1. [Ga(C4H13N3)(H2O)3]³⁺ complex in water, octahedral, singlet, ligand bound by 3 amine N; ligand, in any protonation state: diethylenetriamine: ωB97M-V/SMD//B3LYP-D4 with no outer waters intrinsic atomic orbital (IAO) charge of the Ga atom 1.28 e, intrinsic atomic orbital charge on the diethylenetriamine ligand 0.99 e, mean IAO partial charge on the H₂O ligands 0.24 e, q_IAO(most positive H) 0.454 e
2. [Ga(C2H3N3)2(OH)(H2O)3]²⁺(aq), octahedral, singlet, ligand bound by 2 ring N, protonated at ring N ×2; ligand, in any protonation state: 1,2,4-triazole: ωB97M-V/SMD//B3LYP-D4 with no outer waters intrinsic atomic orbital (IAO) charge of the Ga atom 1.28 e, mean intrinsic atomic orbital charge per 1,2,4-triazole ligand 0.36 e, hydroxo ligand charge q(OH) from IAO population analysis -0.55 e, mean IAO partial charge on the H₂O ligands 0.19 e, q_IAO(most positive H) 0.444 e